DFT (PBEsol) run on W4Ir2PtAg in Pmm2, -0.5% (001) biaxial strain finished: average DOS within approximately ±0.2 eV of the Fermi level = 0.528 states/eV per atom, E(ε) − E(0) = 1.628 meV/atom, half-trace of the in-plane stress tensor (compression negative) = -3.338 GPa
DFT (r2SCAN) run on CaFePdGe2 in I-4m2 (remark: not the ground state) finished: density ρ = 6.357 g cm⁻³, mean NN distance = 2.628 angstrom, length of lattice vector a = 4.179 angstrom, lattice parameter c = 10.40 angstrom, mean Fe-site bond distance (CN = 4) = 2.482 angstrom
hybrid DFT (HSE06) run on InMnI3 in C2/m finished: maximum atom-resolved spin moment = 4.505 Bohr magnetons
DFT (r2SCAN) run on ScTlF6 in R-3 finished: CBM effective mass = 0.88 m_e
DFT (r2SCAN) run on Al4SnGeTe2 in I-4 finished: CBM effective mass = 0.22 m_e
DFT (PBEsol) run on ScInO3 in P2/m finished: CBM effective mass = 0.56 m_e
DFT (LDA) run on PF3 in P6_3 finished: CBM effective mass = 2.15 m_e
LDA (VWN) run on Zr4O4TeS3 in I4mm finished: CBM effective mass = 0.39 m_e
DFT (PBEsol) run on Ba2TlNbO6 in R-3, uniaxially strained by +1.6% along [0001], zero transverse strain (remark: doubtful) finished: harmonic mean of the directional hole effective masses = 0.784 m_e
DFT (r2SCAN) run on CeIr3 in R-3m, under uniaxial strain of +0.8% in the [11-20] direction finished: average DOS within approximately ±0.4 eV of the Fermi level = 1.395 states/eV per atom, E(ε) − E(0) = 0.630 meV/atom, uniaxial stress (tension positive) = 0.962 GPa
r2SCANh+SOC run on PbS2 in P2_1/c finished: calculated min. direct gap = 1.630 eV
DFT (LDA) run on Cs2NbO3F in I4mm, in the unit cell of Rb2NbO3F finished: calculated min. direct gap = 2.425 eV